At the HSE06+D3 level, a sheet of Ca2CdI6 (P-31m) (2 layers) shows a computed energy gap of 3.86 eV.
At the hybrid DFT (HSE06) level, a thin film exposing the (100) face of Mg2LaZn2 (film thickness ~9 Å, plane indexed on the ordered lattice) shows a computed energy gap of 0.00 eV.
At the DFT (PBEsol) level, the (100) surface of Ni3Si (I4/mmm) (7.0 Å film) shows a computed energy gap of 0.00 eV. Experiment gives bulk Ni3Si (Pm-3m) a band gap of 0 eV (metallic, no gap).
At the HSE12 level, the (001) surface of Co4AgSe8 (F-43m) (14.9 Å film) shows a computed energy gap of 0.00 eV.